According to GGA-PBEsol, the (11-20) face of TiWCP [R3m] (4.7 Å thick film) has a mean nearest-neighbour (NN) spacing of 2.179 Å, a film thickness (nucleus to nucleus) of 3.670 Å and a minimum atomic pair distance r_min of 2.048 Å. At the HSE06@PBE level, La3YO6 [P3m1] shows a calculated largest spacing between adjacent energy levels near the Fermi level of 5.712 eV and a calculated occupied-unoccupied gap of 5.712 eV.